AgHg₂InTe₄ [I-42m, tetragonal], neutral indium-site vacancy (V_In), In-rich conditions by r²SCAN+rVV10 => ΔE_f without atomic relaxation 3.36 eV
orthorhombic dicalcium stannide, calcium interstitial (Caᵢ) by HSE06 (remark: further charges may be stable) => (+2/+1) CTL above the VBM 0.36 eV, (+2/+1) CTL below the CBM 0.03 eV, (+1/0) CTL above the VBM 0.39 eV, (+1/0) CTL below the CBM 0.00 eV
MgTeO₄ [P2/c, monoclinic], oxygen interstitial (Oᵢ) by r²SCAN with HSE06 band edges (remark: further charges may be stable) => zero-phonon line for electron capture in charge state +1 2.38 eV, reorganisation energy λ for electron capture by a centre of charge +1 2.07 eV
CsAgHfTe₃ [P2₁/m, monoclinic], cesium-site vacancy (V_Cs), at the defect's most favorable μ limit by r²SCAN+rVV10 with HSE06 band edges => midgap formation energy 0.04 eV
Cu₂HgSiTe₃Se [Cm, monoclinic], self-trapped hole (STH) by r²SCAN+rVV10 (remark: no self-trapped carrier was found) => trapping energy 0.00 eV
SrAg₂F₈ [I422, tetragonal], neutral fluorine-site vacancy (V_F), F-rich conditions by r2SCAN => ΔE_f without atomic relaxation 2.80 eV, change in total magnetization 1 μB
Ag₂SnTe₂S [Cmc2₁, orthorhombic], fluorine substituting for tellurium (F_Te), at the defect's most favorable μ limit by r²SCAN+rVV10 with HSE06 band edges => charge-state +1 formation energy (E_F at the VB maximum) 0.88 eV, charge-state -1 formation energy (E_F at the VB maximum) 1.40 eV
dicalcium hexaborate (Ca₂B₆O₁₁) [P2₁/c, monoclinic], boron-site vacancy (V_B), 4e site (0.2, 0.24, 0.31) by r²SCAN with HSE06 band edges (remark: further charges may be stable) => (0/-1) CTL above the VBM 2.32 eV, (0/-1) CTL below the CBM 5.21 eV, (-1/-2) CTL above the VBM 2.99 eV, (-1/-2) CTL below the CBM 4.53 eV, (-2/-3) CTL above the VBM 3.08 eV, (-2/-3) CTL below the CBM 4.44 eV
Sc1.5In0.5Ge2O7 [C2/m], random alloy by r2SCAN => mean separation between nearest-neighbor scandium and oxygen atoms 2.13 Å, mean separation between nearest-neighbor indium and oxygen atoms 2.18 Å
Mg₂ZnN₂ [I4/mmm, tetragonal], nitrogen interstitial (Nᵢ) by r²SCAN with HSE06 band edges => (+1/0) CTL above the VBM 0.73 eV, (+1/0) CTL below the CBM 0.60 eV
tarapacaite (dipotassium chromate) by r2SCAN => E_f -2.15 eV/atom [experiment: formation enthalpy -1383 kJ/mol (orthorhombic, 298 K)]
WOF₃(001) surface [P2₁2₁2₁, orthorhombic], a half-occupied layer of F termination above W, OF, OF, W, 4 F and W, from the bulk band edges by r²SCAN+U => electron affinity χ 6.37 eV